clean RuAl(110) slab, surface Ru atom (bonded to H, 6 Al and 4 Ru; 0.1 Å above the adsorbate-free surface's top heavy atom; one of 2 alike) beside reacted BuSH (split into C4H9S (on Ru) and H (on Ru)), coverage 1.00 per nm² by r2SCAN+rVV10 (remark: other products may be lower) → r(Ru-H) 1.84 Å, Ru-Al bond length (min) 2.57 Å, longest Ru–Al bond length 2.62 Å, shortest Ru-Ru bond distance 2.97 Å, length of the longest ruthenium–ruthenium bond 3.04 Å
uncovered (0001) face of ruthenium, surface Ru atom (bonded to H and 9 Ru, and to C of the adsorbate; level with the adsorbate-free surface's top heavy atom; one of 2 alike) beside reacted SiMe3F (split into C2H6FSi (on Ru) and CH3 (on Ru)), coverage 0.99 per nm² by r2SCAN+rVV10 (remark: other products may be lower) → r(Ru-H) 1.97 Å, shortest Ru-Ru bond distance 2.58 Å, length of the longest ruthenium–ruthenium bond 2.73 Å, d(Ru–C_ads) 2.37 Å